Relaxed structures from a DFT study of the reaction N2O* → N2* + O* on Mo(110) precovered with 1.8 CH2CHCHCH2 per nm²

They can include metastable forms and reference structures, such as a clean host or a free molecule. Learned potentials proposed many of the starting structures, and made any amorphous part.

A slab (C8H12Mo64), relaxed in rev-vdW-DF2 with the first 32 atoms held:
84
Lattice="10.9074 0 0 -3.6358 10.2836 0 0 0 22.5" pbc="T T F"
Mo 0 0 6
Mo 2.727 0 6
Mo 5.454 0 6
Mo 8.181 0 6
Mo -0.909 2.571 6
Mo 1.818 2.571 6
Mo 4.545 2.571 6
Mo 7.272 2.571 6
Mo -1.818 5.142 6
Mo 0.909 5.142 6
Mo 3.636 5.142 6
Mo 6.363 5.142 6
Mo -2.727 7.713 6
Mo 0 7.713 6
Mo 2.727 7.713 6
Mo 5.454 7.713 6
Mo 0.909 1.285 8.226
Mo 3.636 1.285 8.226
Mo 6.363 1.285 8.226
Mo 9.089 1.285 8.226
Mo 0 3.856 8.226
Mo 2.727 3.856 8.226
Mo 5.454 3.856 8.226
Mo 8.181 3.856 8.226
Mo -0.909 6.427 8.226
Mo 1.818 6.427 8.226
Mo 4.545 6.427 8.226
Mo 7.272 6.427 8.226
Mo -1.818 8.998 8.226
Mo 0.909 8.998 8.226
Mo 3.636 8.998 8.226
Mo 6.363 8.998 8.226
Mo 6.37 5.141 10.448
Mo 0.009 0.007 10.467
Mo 8.182 0.021 10.455
Mo 1.807 2.555 10.469
Mo 4.555 2.58 10.469
Mo 7.269 2.583 10.451
Mo 9.988 2.579 10.459
Mo 0.919 5.135 10.471
Mo 3.636 5.124 10.461
Mo 9.084 5.143 10.466
Mo 0.002 7.707 10.451
Mo 2.725 7.714 10.457
Mo 5.446 7.7 10.459
Mo 8.175 7.719 10.467
Mo -0.892 10.27 10.458
Mo 1.819 10.282 10.47
Mo 6.361 1.227 12.625
Mo 0.86 1.312 12.567
Mo 9.037 1.342 12.591
Mo 0.007 3.858 12.61
Mo 5.465 3.851 12.63
Mo 8.168 3.874 12.621
Mo -0.856 6.407 12.602
Mo 1.796 6.44 12.588
Mo 7.326 6.423 12.629
Mo 4.571 6.456 12.593
Mo -1.809 8.944 12.612
Mo 0.933 8.973 12.632
Mo 3.566 1.262 12.679
Mo 2.783 3.896 12.694
Mo 3.661 8.915 12.681
Mo 6.374 9.054 12.663
C 7.468 8.102 14.442
C 4.831 0.556 14.457
C 4.076 3.721 14.622
C 4.245 7.76 14.616
H 5.797 1.075 14.736
H 4.827 6.803 14.729
H 7.301 7.022 14.736
H 5.178 3.52 14.753
H -2.405 8.383 14.772
C 5.064 8.947 14.845
H 1.264 9.774 14.795
C 3.593 1.175 14.922
C 3.24 2.553 14.861
C 6.482 9.072 14.906
H 3.801 4.601 15.218
H 3.33 7.704 15.218
H 2.245 2.764 15.272
H 4.535 9.815 15.258
H 2.848 0.509 15.365
H 6.863 9.995 15.35
